Calculated properties

Q: What does harmonic transition-state theory on r2SCAN+rVV10//rev-vdW-DF2 give for the reaction RuH(PF2)2(PF3)2* → RuH(PF2)2(PF3)* + PF3* on Ru(0001) (remark: the same calculation in rev-vdW-DF2 missed its lab check on barriers; the barrier may be far too high, as the path may not begin at the reactant's lowest pose; the path may not begin at the reactant's pose)?
A: The lg(k<sub>rev</sub>/s⁻¹) at 300 °C, site-normalised, unit coverages is 4.0.